Calculated properties

1. WMo2Ru3 (P-6m2), neutral Mo-on-W antisite, 54-atom cell: vdW-DF2 density of states within about 0.4 eV of the Fermi level 0.931 states/eV per atom
2. In3N2As (Cm), neutral In vacancy (site 6 of 6), 36-atom cell: DFT (r2SCAN) density of states within about 0.4 eV of the Fermi level 0.105 states/eV per atom
3. RuW3Ni2Cu2Al8 (Fmmm): DFT (r2SCAN) density of states within about 0.4 eV of the Fermi level 0.476 states/eV per atom
4. InBi (P4/nmm): DFT (r2SCAN) density of states within about 0.4 eV of the Fermi level 0.288 states/eV per atom